First-principles data

The (100) surface of Mg3ZnO4 (Pm-3m) was studied in DD-RSH-CAM, as a correction to r2SCAN (remark: from the mean of two faces 0.3 eV apart), where its DD-RSH-CAM electron affinity equals 0.34 eV and its E_vac − E_VBM (DD-RSH-CAM, lowest-energy surface) equals 6.51 eV.